| compound | space group | method | result |
|---|---|---|---|
| monoclinic Mg<sub>2</sub>V(PO<sub>4</sub>)(P<sub>2</sub>O<sub>7</sub>) | P2<sub>1</sub>/c | r²SCAN+U | n-type DOS effective mass 15 m₀; N<sub>c</sub> at 300 K 1.5e+21 cm^-3; spacing of the two lowest conduction bands in the spin channel of the CBM 0.00 eV; energy separation to the opposite-spin conduction band minimum 1.25 eV; density of states effective mass of holes 21 m₀; effective density of states in the valence band at 300 K 2.5e+21 cm^-3 |
| Na3Tl3CaCl8 | R-3m | r²SCAN+rVV10 | n-type DOS effective mass 0.61 m₀; N<sub>c</sub> at 300 K 1.2e+19 cm^-3; ΔE to next CB 0.80 eV; hole effective mass 1.0 m₀; density of states effective mass of holes 1.5 m₀; effective density of states in the valence band at 300 K 4.6e+19 cm^-3 |